DFT results

Cu2CoO4 (space group Fd-3m), (310) surface
functional: r2SCAN+U+rVV10
surface energy per unit area: 1.51 J/m²

Mo$_8$Cr (space group I4/mmm, no. 139)
functional: r2SCAN+rVV10
mass per unit volume: 9.98 g/cc
decomposition energy ΔE$_d$ (compound minus competing phases): 62 meV per atom
cohesive energy E$_c$: 5.69 eV per atom
Fermi-level density of states: 0.45 per eV per atom

Th$_2$HgPb$_5$(201) surface (space group Pbam, no. 55)
functional: r²SCAN
surface energy per unit area: 0.57 J/m²

FeCo$_3$Al$_2$ (space group P4/mmm, no. 123)
functional: r²SCAN
mass per unit volume: 6.95 g/cc
decomposition energy ΔE$_d$ (compound minus competing phases): 22 meV per atom
cohesive energy E$_c$: 4.76 eV per atom
Fermi-level density of states: 0.22 per eV per atom

zinc-blende SrO
functional: r2SCAN+U
net magnetic moment μ: 0.00 Bohr magnetons per atom

Ti$_6$O$_7$ (space group P$\bar{1}$, no. 2), neutral oxygen vacancy
functional: r²SCAN
change in total cell magnetization due to one vacancy: 1.74 μB

CuPdS$_2$ (space group Pmna, no. 53)
functional: r²SCAN
volume: 18.3 Å³/atom

Mg$_2$Ag$_5$Cd$_5$ (space group C2/m, no. 12), neutral magnesium vacancy, Mg-rich
functional: r²SCAN
ΔE$_f$: 0.99 eV

Rb$_2$AgNbS$_4$(013) surface (space group Fddd, no. 70)
functional: r2SCAN+rVV10
surface energy per unit area: 0.29 J/m²

L12 Fe$_3$Pt(111) surface (space group Pm$\bar{3}$m, no. 221)
functional: r²SCAN
r2SCAN E$_{ads}$(H$_2$S, molecular): -0.59 eV

Ruddlesden–Popper Sr$_3$Sn$_2$O$_7$ (space group Cmc2$_1$, no. 36)
functional: Slack's formula on r2SCAN's elastic constants
κ$_L$ (Slack, 300 K): 4.8 W/m-K

PtAsS (space group Pca2$_1$, no. 29), neutral sulfur vacancy
functional: r²SCAN
change in total cell magnetization due to one vacancy: 0.00 μB